{"compound": "TiSeTe", "system": "I substituting for Te in a sheet, 1 in 12", "method": "PBE", "remark": "doubtful", "work function Φ [eV]": 4.74}
{"compound": "fluorite-type CoSi2", "space_group": "Fm-3m, #225", "system": "(111) facet, film 12.4 angstroms in thickness", "method": "PBE", "work function Φ [eV]": 5.00, "expt.": "CoSi2 (Fm-3m): work function = 4.4 eV (approximate mid-value of reported values)"}
{"compound": "GeSb2Te4", "space_group": "R-3m", "system": "(10-11) surface, 7.3 Å film", "method": "PBEsol", "work function Φ [eV]": 4.85}
{"compound": "CaMg2", "system": "(10-10) film, about 11 Å thick, with strontium in place of the outermost calcium", "method": "PBE", "work function Φ [eV]": 2.87}
{"compound": "LiBeIrCu", "space_group": "F-43m, #216", "system": "(110) facet, film 5.9 angstroms in thickness", "method": "r2SCAN", "work function Φ [eV]": 3.87}
{"compound": "Ta2NbSi6", "space_group": "C222", "system": "(001) surface, 6.6 Å film", "method": "PBEsol", "work function Φ [eV]": 4.29}
{"compound": "SrCu2Sb2", "space_group": "P4/nmm", "system": "(100) surface, 11.5 Å film", "method": "r2SCAN", "work function Φ [eV]": 3.98}
{"compound": "YCI", "system": "N substituting for C in a sheet, 12.5% N", "method": "LDA", "remark": "doubtful", "work function Φ [eV]": 4.67}
{"compound": "YCl", "space_group": "R-3m, #166", "system": "sheet, 1 monolayer", "method": "PBE+D3(BJ)", "work function Φ [eV]": 4.77}
{"compound": "HfTaNbC3", "space_group": "Imm2, #44", "system": "(010) facet, film 6.7 angstroms in thickness", "method": "PBEsol", "work function Φ [eV]": 3.39}
{"compound": "β-PdCu", "system": "(110) facet, film 6.4 angstroms in thickness", "method": "r2SCAN", "work function Φ [eV]": 5.03}
{"compound": "NiAs-type BiNi", "system": "(10-10) facet, film 10.7 angstroms in thickness", "method": "PBEsol", "work function Φ [eV]": 4.20}
{"compound": "AlRhCo2", "space_group": "Pmmm, #47", "system": "(110) facet, film 6.3 angstroms in thickness", "method": "PBEsol", "work function Φ [eV]": 4.91}
{"compound": "hcp Ru", "space_group": "P63/mmc", "system": "(0001) surface, 17.0 Å film", "method": "PBE", "work function Φ [eV]": 4.97, "expt.": "work function = 5.52 eV (single crystal, (0001) face, photoemission)"}
{"compound": "ε-Ag3Sn", "system": "(100) facet, film 9.8 angstroms in thickness", "method": "PBEsol", "work function Φ [eV]": 4.48}
{"compound": "ε-TaN", "space_group": "P-62m, #189", "system": "(10-10) facet, film 16.3 angstroms in thickness", "method": "PBE", "work function Φ [eV]": 4.36, "expt.": "TaN (phase not stated): work function = 4.3 eV (film, approximate, gate metal)"}
{"compound": "CrCo2Al", "space_group": "Fm-3m", "system": "(110) surface, 6.0 Å film", "method": "PBEsol", "remark": "doubtful", "work function Φ [eV]": 4.90}
{"compound": "CoNiSi2", "space_group": "Pmm2, #25", "system": "(110) facet, film 4.4 angstroms in thickness", "method": "LDA", "work function Φ [eV]": 5.18}
{"compound": "AlCu", "space_group": "P4/mmm, #123", "system": "(110) facet, film 7.9 angstroms in thickness", "method": "PBE", "work function Φ [eV]": 4.43}
{"compound": "epsilon-FeSi-type NiSi", "system": "(110) facet, film 9.5 angstroms in thickness", "method": "r2SCAN", "work function Φ [eV]": 4.84, "expt.": "NiSi (Pnma): work function = 4.84 eV"}
{"compound": "HfSn", "space_group": "R-3m, #166", "system": "(11-20) facet, film 8.0 angstroms in thickness", "method": "PBE", "work function Φ [eV]": 3.64}
{"compound": "Ta2CS", "system": "(11-20) film, about 8 Å thick (on the ordered crystal's own axes), with Si for the outermost C", "method": "PBEsol", "work function Φ [eV]": 4.64}
{"compound": "CdO", "space_group": "Fm-3m", "system": "(110) surface, 9.9 Å film", "method": "r²SCAN+rVV10", "work function Φ [eV]": 5.04}
{"compound": "PtPdSi2", "space_group": "Pmc21, #26", "system": "(010) facet, film 12.2 angstroms in thickness", "method": "PBE", "work function Φ [eV]": 4.78}